Computed values

| Compound | Case | Functional | Remark | Result |
|---|---|---|---|---|
| a-InGaZnO4 cooled at a rate of 3 × 10¹² K/s | interstitial H (charge 0; as H on metal; nearest metals Zn at 1.7 Å, Zn at 1.7 Å, Ga at 2.8 Å, In at 3.1 Å and In at 3.2 Å) | r²SCAN | not checked against measurements; a learned potential made the glass; the structure isn't a minimum in HSE06; this form is never the stable one in HSE06 | root-mean-square width of the entire electron spin resonance spectrum arising from indium, gallium and hydrogen hyperfine interactions 14.7 mT; overall ESR hyperfine broadening from In, Ga and H nuclei (standard deviation σ, single dominant nucleus excluded) 8.2 mT; PR_spin (fraction of cell, ≈170 atoms) 0.045 |
| amorphous SiO2 with 4.1 OH per nm² | butylphosphonic acid adsorbed, 1.45 nm² cell | HSE06-D3(BJ)//r2SCAN+rVV10 | not checked against measurements; one patch of a glass that a learned potential made; the slab has a lower form | molecular ΔE_ads (negative for binding) -1.70 eV |